First-principles data

With r2SCAN+SOC, we obtain for a Cu-on-Pt substitution in orthorhombic Pd6Pt2V (Fmmm) (1 in 6) (remark: doubtful: it includes the strain energy of another functional's geometry) a substitutional energy of -0.03 eV.
With DFT-r2SCAN, we obtain for a W-on-Hf substitution (3-fold site) in rhombohedral CHf8N4 (R-3m) (1 in 32) a substitutional energy of 2.09 eV.
Calculations on a Ge-on-Si substitution in orthorhombic Ba2S4Si (Ama2) (1 in 4) with BLYP (remark: doubtful: it includes the strain energy of another functional's geometry) yield a substitutional energy of 1.13 eV.
Calculations on a Pb-on-Ti substitution in rhombohedral Ni4Ti3 (R-3) (1 in 12) with DFT (LDA) (remark: doubtful: it includes the strain energy of another functional's geometry) yield a substitutional energy of 1.05 eV.
Calculations on a Cd-on-Zn substitution (next to 2 Ga and 1 Zn) in monoclinic Ba3Ga2Zn4 (C2/m) (1 in 12) with PET-MAD-S 1.6 (machine-learned potential) yield a substitutional energy of -0.08 eV.
With PET-OMat-S (machine-learned potential), we obtain for a Sc-on-W substitution in hexagonal CW (1 in 18) a substitutional energy of 0.60 eV.
Calculations on Nb substituting for Zr (next to 1 Al, 12 Ni and 3 Zr) in Zr3Ni8Al (Cm) (1 in 9) with DFT-HSE06 (remark: doubtful: it includes the strain energy of another functional's geometry) yield a substitutional energy of 1.15 eV.
With DFT-HSE06, we obtain for Cu substituting for In in alpha′-Ag3In (Pm-3m) (1 in 8) (remark: doubtful) a substitutional energy of 0.32 eV.
With DFT-r2SCAN, we obtain for a Te-on-Se substitution in tetragonal Co2CsSe2 (I4/mmm) (1 in 10) (remark: doubtful) a substitutional energy of 0.63 eV.
Calculations on Cd substituting for Sb (9-fold site) in Ti2SiSb3 (P-4m2) (1 in 12) with r2SCAN+rVV10 (remark: doubtful: it includes the strain energy of another functional's geometry) yield a substitutional energy of 1.19 eV.
With optB88-vdW, we obtain for a Cd-on-Co substitution (site 1 of 2) in monoclinic Co3O6Y (C2/m) (1 in 9) (remark: doubtful: it includes the strain energy of another functional's geometry) a substitutional energy of 2.30 eV.
With DFT-r2SCAN, we obtain for an Au-on-Ni substitution (next to 6 Al and 6 Ni) in orthorhombic Al3Ni5 (Cmmm) (1 in 20) a substitutional energy of 0.80 eV.
Calculations on a Fe-on-Be substitution in zincblende BeSe (F-43m) (1 in 27) with DFT (LDA) (remark: doubtful: it includes the strain energy of another functional's geometry) yield a substitutional energy of 2.58 eV.
With DFT-r2SCAN, we obtain for Nb substituting for V in HfVF6 (Fm-3m) (1 in 4) a substitutional energy of 2.67 eV.
With DFT-PBEsol, we obtain for a Sn-on-Al substitution in hexagonal AlLa3S7Ti (P63) (1 in 4) a substitutional energy of 2.80 eV.
With SevenNet-0 (machine-learned potential), we obtain for a Ge-on-As substitution in tetragonal As2B3Sb (I-4m2) (1 in 10) a substitutional energy of 0.92 eV.
With DFT-r2SCAN, we obtain for an Ag substitutional (14-fold site) in omega-Ti (1 in 36) a substitutional energy of 0.80 eV.
Calculations on a Sb-on-Al substitution in 211 MAX phase AlCV2 (1 in 8) with rev-vdW-DF2 (remark: doubtful: it includes the strain energy of another functional's geometry) yield a substitutional energy of 0.84 eV.
With DFT-HSE06, we obtain for a vanadium-on-Si substitution (site 2 of 4) in triclinic O2Si (P1) (1 in 16) (remark: doubtful: it includes the strain energy of another functional's geometry) a substitutional energy of 1.56 eV.
Calculations on a Sb-on-P substitution (8-fold site) in orthorhombic MgP3Rh4Y2 (C222) (1 in 9) with DFT-PBEsol (remark: doubtful: it relaxed to a cell whose proportions differ from the given one's by over 8%) yield a substitutional energy of 0.44 eV.
Calculations on K substituting for Rb in RbAuTe (P63/mmc) (1 in 8) with BEEF-vdW yield a substitutional energy of 0.05 eV.
Calculations on Lu substituting for La in LiLa2FeO6 (R-3) (1 in 8) with DFT-r2SCAN (remark: not the ground state) yield a substitutional energy of 0.84 eV.
Calculations on a Co-on-Pd substitution (4-fold site) in orthorhombic BaP2Pd2 (Cmme) (1 in 12) with vdW-DF (remark: doubtful: it includes the strain energy of another functional's geometry) yield a substitutional energy of 0.50 eV.
With PET-OMat-S (machine-learned potential), we obtain for a Zn-on-Pd substitution (next to 7 Ge and 1 Pd) in rhombohedral Ge4Pd3 (R-3m) (1 in 12) a substitutional energy of 1.06 eV.